the aqueous oxidation of the Si-Ge bond of Si(GeH3)(OH)2-GeH3 (a cluster model of SiGe) by H2O2 (3 further explicit waters, etchant at 1 mol/L, multistep oxidation) was studied in r2SCAN-D4/SMD//B3LYP-D4 (remark: this method missed its lab check; the change with temperature is unreliable; ωB97M-V's barriers for Ge and SiGe are far above those from measured etch rates), where its lg(k/s⁻¹) per bond from Eyring theory at 80 °C and c(etchant) = 1 mol/L equals 3.3.
Within ωB97M-V/C-PCM//B3LYP-D4, the aqueous cleavage of the Si-O bond of Si(OH)3-OSiH3 (a cluster model of SiO2) by HF2⁻ (3 further explicit waters, etchant at 1 mol/L, associative path) (remark: this method missed its lab check; the change with temperature is unreliable) is found to have a lg(k/s⁻¹) per bond from Eyring theory at 80 °C and c(etchant) = 1 mol/L of 4.4.
Within r2SCAN-D4/SMD//B3LYP-D4, the aqueous cleavage of the Ge-Si bond of Ge(SiH3)(OH)2-SiH3 (a cluster model of SiGe) by water (3 further explicit waters, in pure water, associative path) (remark: this method missed its lab check; the change with temperature is unreliable; ωB97M-V's barriers for Ge and SiGe are far above those from measured etch rates) is found to have a log10 of the pseudo-first-order Eyring rate constant per bond in s⁻¹ at 80 °C in pure water of -10.4 and a log10 of the pseudo-first-order Eyring rate constant per bond in s⁻¹ at 160 °C in pure water of -7.7.
the aqueous cleavage of the Si-O bond of Si(OH)3-OSi(OH)3 (a cluster model of SiO2) by water (helped by H3PO4) (3 further explicit waters, etchant at 1 mol/L, associative path) was studied in r2SCAN-D4/SMD//B3LYP-D4 (remark: this method missed its lab check; the change with temperature is unreliable; a lower path may exist), where its lg(k/s⁻¹) per bond from Eyring theory at 80 °C and c(etchant) = 1 mol/L equals -0.6 and its lg(k/s⁻¹) per bond from Eyring theory at 160 °C and c(etchant) = 1 mol/L equals -0.3.